Calculated properties

Crystal, Method, Remark, Adsorption free energy in the harmonic approximation at 200 °C and 10 Pa [eV], Adsorption free energy in the harmonic approximation at 300 °C and 10 Pa [eV], Adsorption free energy in the harmonic approximation at 400 °C and 10 Pa [eV]
cyclo[CH2CH2CH2CH2CHCH] adsorbed on Mo(111), rev-vdW-DF2, this method missed its lab check on binding energies, -0.32, -0.04, 0.24